First-principles data

Al2O3 (#167), (01-12) cleavage with Si replacing Al atoms at the fracture plane, corundum-type structure, 2.05 Si per nm² or 1 per 2 primitive cells of the plane, neutral cell, cut between atomic planes 1.35 Å apart, with O outermost on both sides, with Si in the crystal before cleaving
functional: r²SCAN
q_Bader(Si): 2.44 e
minimum Si-O distance: 1.728 angstrom
μ(Si): 0.39 μ_B
length increase ΔL perpendicular to the sheet: 0.06 angstrom

adsorbed Ti monomer on Cu(110) stretched biaxially by 3%
functional: GGA-PBEsol
remark: not checked against measurements; the adatom is metastable, as it's lower once it enters or rearranges the surface
E_d (hopping, easiest direction): 0.103 eV
ΔE_hop, second easiest direction: 1.476 eV
adatom–substrate atom exchange barrier: 0.062 eV

substitutional Mg on the Ga site at the 180° domain wall lying in the (11-20) plane of wurtzite GaN, armchair domain wall, defect charge -1, wall area per defect 114 Å², moving as a flat plane
functional: PBEsol on r2SCAN+rVV10 geometries
remark: not checked against measurements; uncorrected for its images' field, which can attract the wall
activation energy for the domain wall to step through the defect (easier direction): 2.103 eV
migration barrier for the domain-wall step through the defect, harder direction: 2.103 eV
overall barrier to wall passage through the defect, lower-barrier direction: 2.215 eV
overall DW propagation barrier across the defect site (harder direction): 2.215 eV

ZrB2 (#191), chromium impurity atoms dissolved, element-rich limits at μ_i = μ_i(pure element) or where a vacancy formation energy reaches zero, other compounds neglected
functional: optB86b-vdW on r2SCAN geometries
remark: the same calculation in r2SCAN missed its lab check; may not be converged with the cell's size; this route is in doubt
activation energy for Zr-vacancy-mediated diffusion at equilibrium under Zr-rich conditions, referenced to the most stable site: 10.26 eV
Q (V_Zr mechanism, equilibrium, B-rich, from the most stable site): 7.10 eV